| Crystal | Space group | System | measured | Method | Result |
|---|---|---|---|---|---|
| TaNbP4 | Cm | (010) surface, 4.9 Å film | - | PBE | surface energy σ 1.91 J m-2 |
| NiSi2 | Fm-3m | (111) surface, 6.2 Å film | NiSi2 (Fm-3m): work function = 5.03 eV | LDA | work function φ 4.70 eV |